Computed values

With r2SCAN, we obtain for YHf₂Ru₃ (space group P4/mmm) a mean interband ε2 from 800 to 2500 nm of 17. Calculations on Y8Bi3SbTe4 (space group R-3m) with r²SCAN+rVV10 yield a mean interband ε2 from 800 to 2500 nm of 1.3. With r2SCAN, we obtain for Ba₅Al₅Pb (space group P-6m2) a mean interband ε2 from 800 to 2500 nm of 22. With r2SCAN, we obtain for LaNi₄Sn₂ (space group I4/mcm) a mean interband ε2 from 800 to 2500 nm of 31. With r2SCAN, we obtain for LaYGa₃ (space group Cmcm) a mean interband ε2 from 800 to 2500 nm of 27. Calculations on Zr₂Ru₅B₂Sb (space group P4/mbm) with r2SCAN yield a mean interband ε2 from 800 to 2500 nm of 13. With r2SCAN, we obtain for FeNiPd (space group I4mm) a mean interband ε2 from 800 to 2500 nm of 37. Calculations on Sr₃Pt₂P₃ (space group Cmcm) with r2SCAN yield a mean interband ε2 from 800 to 2500 nm of 10. With r²SCAN+rVV10, we obtain for ordered Y₃PTe₁.₅Se₀.₅ (space group C2/m) a mean interband ε2 from 800 to 2500 nm of 16. Calculations on ScZrTe₃ (space group C2/m) with r²SCAN+rVV10 yield a mean interband ε2 from 800 to 2500 nm of 6.8. With r2SCAN, we obtain for Y₃CuZn₂ (space group Cmmm) a mean interband ε2 from 800 to 2500 nm of 22. With r2SCAN, we obtain for TiRu₄Sn₃ (space group I4/mmm) a mean interband ε2 from 800 to 2500 nm of 18. Calculations on LuFeC2 (space group Amm2) with r2SCAN yield a mean interband ε2 from 800 to 2500 nm of 9.2. With r2SCAN, we obtain for ZrMoAl₆ (space group P4/mmm) a mean interband ε2 from 800 to 2500 nm of 19. Calculations on PtSnSb (space group P2/m) with r2SCAN yield a mean interband ε2 from 800 to 2500 nm of 26. Calculations on MgTiAl₂ (space group P4/mmm) with r2SCAN yield a mean interband ε2 from 800 to 2500 nm of 37. Calculations on TiCrMn (space group Imma) with r2SCAN yield a mean interband ε2 from 800 to 2500 nm of 43. With r2SCAN, we obtain for ZrTi₂Co₃ (space group P4/mmm) a mean interband ε2 from 800 to 2500 nm of 24. Calculations on Cu₂AsS₃ (space group Cmc2₁) with r2SCAN yield a mean interband ε2 from 800 to 2500 nm of 6.9. Calculations on La₂RhIrAs₂O₂ (space group P-4m2) with r2SCAN yield a mean interband ε2 from 800 to 2500 nm of 6.1. With r²SCAN+rVV10, we obtain for La₃SiSb (space group Cmmm) a mean interband ε2 from 800 to 2500 nm of 22. Calculations on SrZnGa₃ (space group I-4m2) with r2SCAN yield a mean interband ε2 from 800 to 2500 nm of 21. With r2SCAN, we obtain for CoIn₃ (space group P4₂/mnm) a mean interband ε2 from 800 to 2500 nm of 22. With r2SCAN, we obtain for Y₂ScAl (space group Imm2) a mean interband ε2 from 800 to 2500 nm of 31. Calculations on La₅AsSe₄ (space group I4/mmm) with r²SCAN+rVV10 yield a mean interband ε2 from 800 to 2500 nm of 3.2. With r2SCAN, we obtain for Y₂ZnGa₃ (space group Imm2) a mean interband ε2 from 800 to 2500 nm of 20. With r2SCAN, we obtain for CaCoRuSi₂ (space group I-4m2) a mean interband ε2 from 800 to 2500 nm of 21. Calculations on YRhSb (space group Pnma) with r2SCAN yield a mean interband ε2 from 800 to 2500 nm of 16. Calculations on ordered SrIn₁.₅Al₀.₅ (space group Cm) with r2SCAN yield a mean interband ε2 from 800 to 2500 nm of 27. Calculations on Sr₄Ga₂Bi₅ (space group P2/m) with r²SCAN+rVV10 yield a mean interband ε2 from 800 to 2500 nm of 27. With r2SCAN, we obtain for Au₈Zn₂Si (space group Immm) a mean interband ε2 from 800 to 2500 nm of 39. With r2SCAN, we obtain for Y2Pd3GaSn4 (space group P-4m2) a mean interband ε2 from 800 to 2500 nm of 28.